Simulation summary

InAg₄Au in Pm, #6 was studied in AM05, where its density of states within about 0.4 eV of the Fermi energy equals 0.276 states/eV per atom.
Within PBEsol, MgMoSe4 in P2/c is found to have a density of states within about 0.4 eV of the Fermi energy of 0.468 states/eV per atom.
Measurements on MnS2 (pyrite, Pa-3) find an ordered moment of 5 μB (for Mn). MnS₂ in R3̄m, #166 was studied in rVV10, where its density of states within about 0.4 eV of the Fermi energy equals 0.359 states/eV per atom, its degree of spin polarisation around EF equals -23.61 % and its maximum spin magnetic moment on a single atom equals 2.832 μ_B.
Within LDA, GaIn₅N₅As in P3m1, #156 is found to have a density of states within about 0.4 eV of the Fermi energy of 0.113 states/eV per atom.
Within vdW-DF-cx, ordered Pd₂Ag₂Al₀.₅Ga₀.₅ in Cmmm, #65 is found to have a density of states within about 0.4 eV of the Fermi energy of 0.272 states/eV per atom.
Pt₂Ni₂W in C2/m, #12 was studied in WC, where its density of states within about 0.4 eV of the Fermi energy equals 0.887 states/eV per atom.
Within r²SCAN+SOC, ordered La₃N₂Se₀.₅S₀.₅ in C2/m, #12 is found to have a density of states within about 0.4 eV of the Fermi energy of 0.249 states/eV per atom.
Al₄CoMn in P4/mmm, #123 was studied in LDA, where its density of states within about 0.4 eV of the Fermi energy equals 0.574 states/eV per atom, its degree of spin polarisation around EF equals -42.29 % and its maximum spin magnetic moment on a single atom equals 0.770 μ_B.
Within LDA, Ca2Zn2SiGe in C2/m is found to have a density of states within about 0.4 eV of the Fermi energy of 0.284 states/eV per atom.
Within optB88-vdW, ordered NbNiSi₀.₂₅Ge₀.₇₅ in I4mm, #107 is found to have a density of states within about 0.4 eV of the Fermi energy of 0.723 states/eV per atom.
CrMn₂Mo₃V₆ in Cmmm, #65 was studied in r²SCAN, where its density of states within about 0.4 eV of the Fermi energy equals 0.675 states/eV per atom, its shear modulus (VRH average) equals 77.75 GPa, its isotropic Young's modulus in the Voigt–Reuss–Hill (VRH) scheme equals 210.5 GPa, its highest zone-center phonon frequency of the computed cell equals 343.8 cm^-1, its mixing enthalpy with respect to P4/mmm V₂MoCr and P4/mmm V₂MoMn equals -7.045 meV per atom and its Hill-averaged Poisson ratio equals 0.354.
In₇N₃As₃Sb in Imm2, #44 (uniaxial strain ∥ [001]: -2.4%) was studied in WC, where its density of states within about 0.4 eV of the Fermi energy equals 0.145 states/eV per atom.
Sc₂YLaSb₂ in Imma, #74 was studied in HSE06, where its density of states within about 0.4 eV of the Fermi energy equals 0.662 states/eV per atom, its shear modulus (VRH average) equals 43.53 GPa, its isotropic Young's modulus in the Voigt–Reuss–Hill (VRH) scheme equals 108.5 GPa, its highest zone-center phonon frequency of the computed cell equals 255.6 cm^-1, its mixing enthalpy with respect to P4/nmm YScSb and P4/nmm LaScSb equals 16.76 meV per atom and its Hill-averaged Poisson ratio equals 0.246.
ordered InP₀.₅Sb₀.₅ in C2/m, #12 was studied in HISS+SOC, where its density of states within about 0.4 eV of the Fermi energy equals 0.357 states/eV per atom.
Within HSE06, PdAg in P4/nmm, #129 (m/n superlattice, m = 4, n = 4) is found to have a density of states within about 0.4 eV of the Fermi energy of 0.668 states/eV per atom.
Within rVV10, ordered HgSi₀.₅Ge₀.₅Te in Pm, #6 is found to have a density of states within about 0.4 eV of the Fermi energy of 0.189 states/eV per atom, a highest zone-center phonon frequency of the computed cell of 220.3 cm^-1 and a mixing enthalpy with respect to P3m1 HgGeTe and P3m1 HgSiTe of -1.066 meV per atom.